## mixed Mo/Se divacancy in a suspended 2H-MoSe₂ monolayer
dielectric-dependent range-separated hybrid r2SCAN results
highest stable charge state: 1 e
most negative thermodynamically stable charge: -2 e

## GaN, Cl interstitial (Clᵢ)
DD-RSH-CAM results
remark: a lower state may be missing; this method missed its lab check
maximum stable charge state: 1 e
minimum stable charge q_min: -1 e